monoclinic B10Mg3W2 (C2/m) / DFT-PBE / formation energy -0.26 eV/atom
hexagonal CMgN2 (P63/mmc) / DFT-HSE06 / formation energy -0.63 eV/atom [experiment: CMgN2 (R-3m): formation enthalpy = -252.3 kJ/mol]
tetragonal GaSb2SiV4 (I4/mcm) / DFT-r2SCAN / density 6.74 g/cm³ / cohesive energy 4.03 eV/atom / states at Fermi level 0.36 per eV per atom
tetragonal Nb2OsSb7 (I4/mmm) / DFT-r2SCAN / density 8.91 g/cm³ / energy above competing phases 146 meV/atom / cohesive energy 3.95 eV/atom / states at Fermi level 0.53 per eV per atom
pseudo-scheelite O4TcTl / DFT-r2SCAN / volume 18.0 Å³/atom
α-CoI2 (P-3m1) / r²SCAN+rVV10 / density 5.66 g/cm³ / cohesive energy 2.88 eV/atom [experiment: density = 5.6 g/cm³ (hexagonal, 298 K), cohesive energy = 2.52 eV per atom (heats of formation)]
orthorhombic MnI2·2H2O (Imm2) / r²SCAN+rVV10 / density 3.66 g/cm³ / energy above competing phases 14 meV/atom / cohesive energy 3.35 eV/atom
monoclinic AcNi2Sn2 (C2/m) / DFT-r2SCAN / volume 21.7 Å³/atom
Ca2ReC2 (Pnma) / DFT-r2SCAN / formation energy -0.14 eV/atom
monoclinic FeHMn2O6 (P21) / r²SCAN+U / magnetic moment 0.00 μB/atom
KLi2NbO4 (P3121) / r²SCANh / volume 13.5 Å³/atom
Y2Co2Zn (Immm) / DFT-r2SCAN / magnetic moment 0.42 μB/atom
tetragonal Ge2Ir2La (I4/mmm) / DFT-r2SCAN / spin polarisation of the current, negative for the minority spin 0.0 %
trigonal Au2K3 (P-3m1) / DFT-PBE / calculated band gap 0.00 eV
orthorhombic Gd2O6W (Ccce) / r²SCAN+rVV10 / magnetic moment 0.00 μB/atom
cubic IrTeY (F-43m) / DFT-r2SCAN / volume 23.2 Å³/atom
hexagonal ClTa (P63/m) / r²SCAN+rVV10 / formation energy -0.54 eV/atom
CrSiS3 (R-3) / DFT-PBE / calculated least direct gap 1.54 eV
orthorhombic CsCu2I3 (Cmcm) / DFT-r2SCAN / density 4.96 g/cm³ / energy above competing phases 7 meV/atom / cohesive energy 2.78 eV/atom [experiment: density = 5.01 g/cm³ (single crystal)]
rhombohedral AgF3Ni (R-3) / r²SCAN+U / volume 13.5 Å³/atom
rhombohedral CeRbSe2 (R-3m) / r²SCAN+rVV10 / bulk modulus 37 GPa
Eu3S2F4 (I4/mmm) / DFT-r2SCAN / volume 17.1 Å³/atom
monoclinic CdCl4Li2 (P21/m), compare: mixture / RPBE against the same mixture / energy in RPBE above the mixture of its competing phases 13 meV per atom
trigonal FeKS5Y2 (P3m1) / DFT-r2SCAN / formation energy -1.73 eV/atom
orthorhombic Cl3KNi (Pnma) / r²SCAN+U+rVV10 / magnetic moment 0.00 μB/atom
CsFeF4 (P-62m) / r²SCAN+U / calculated band gap 3.49 eV
NaMn2CuAs2 (Amm2) / a test of r²SCAN's magnetic order (no splitting calculated) / mean altermagnetic splitting in HSE06 0.000 eV
hexagonal BGa2Hf3Ta3 (P-62m), nonmagnetic calculation / DFT-r2SCAN / calculated band gap 0.00 eV
hexagonal Rh5Sn3 (P63/mcm) / DFT-r2SCAN / formation energy -0.29 eV/atom
orthorhombic Fe3O4 (Imma) / r²SCAN+U / formation energy -1.63 eV/atom [experiment: Fe3O4 (magnetite, α, Fd-3m): formation enthalpy = -1118.4 kJ/mol (298 K)]
rhombohedral Bi2Te3Y2 (R-3m) / DFT-HSE06 / calculated band gap 0.00 eV
tetragonal Bi2F2O4Th (I4/mmm) / DFT-r2SCAN / formation energy -2.64 eV/atom